DFT results

According to r2SCAN+rVV10, CaCd2Se2S [Cmc21] has a density of 4.31 g/cm3, a signed distance to the hull of all other phases (positive above) of 139 meV/atom and an E_coh of 3.40 eV per atom.